DFT results

At the r2SCAN+D4 level, a (110)-oriented Ca5Ag4Zn surface (P4/mmm, tetragonal) (film thickness 10.3 Å) shows a work function of 2.88 eV. According to PBEsol, a (110) film of TaRh2Al (about 10 Å thick, with Ga for the outermost Al) has a work function of 4.66 eV. At the r2SCAN level, a (001)-oriented Rh5CuAl6 surface (Immm, orthorhombic) (film thickness 19.1 Å) shows a work function of 4.79 eV. According to HSE12s+SOC, a (11-20)-oriented HfZr2 surface (P6/mmm, hexagonal) (film thickness 9.9 Å) has a work function of 4.33 eV. According to r2SCAN, a (110)-oriented Ag2V2TiS6 surface (C2/m, monoclinic) (film thickness 9.5 Å) has a work function of 5.23 eV. According to LDA, a (110) film of PtAl (about 9 Å thick, with Si for the outermost Al) has a work function of 5.16 eV. According to LDA, a (001)-oriented W2Mo surface (Cmcm, orthorhombic) (film thickness 8.9 Å) has a work function of 4.64 eV. According to r2SCAN+SOC, a (001)-oriented CeRuSn surface (C2/m, monoclinic) (film thickness 4.8 Å) has a work function of 3.68 eV.